Simulation summary

Sr3InO (Pm-3m) by r2SCAN+D4 -> density of states within about 0.4 eV of the Fermi level 0.629 states/eV per atom